DFT results

crystal	symmetry	system	theory	remark	mean density of states in a window of roughly ±0.2 eV centred on EF [states/eV per atom]
Ti6Sn2O	P-3m1	-	LDA	-	1.033
Ga₂Ni₃Ba(100) surface	P1̄	thickness t = 8.2 Å	r2SCAN	-	0.641
Ta₃CSe₃	R3̄	sheet, 1-layer slab	rVV10	doubtful: the average over energy may be far from the value at the Fermi level itself, and can even change the other way	0.430
InBa₂(010) surface	Pnma	thickness t = 8.8 Å	r2SCAN-L	-	1.227